Simulation summary

Q: What does r²SCAN give for delafossite AgInO2 (R-3m) (+2% uniaxial strain along [11-20])?
A: The calculated band gap is 0.7 eV.
Measurements on unstrained AgInO2 (α, delafossite, R-3m) find a band gap of 1.9 eV.

Q: What does r²SCAN give for arsenic dioxide (No. 4)?
A: The calculated band gap is 2.8 eV.

Task: estimate the HSEsol result for gallium orthoarsenate (No. 82).
Answer: calculated band gap 5.4 eV

Task: estimate the PBE0 result for Sr2ZrTiO6 (C2/m) (-1.6% biaxial strain in the (001) plane).
Answer: calculated band gap 5.0 eV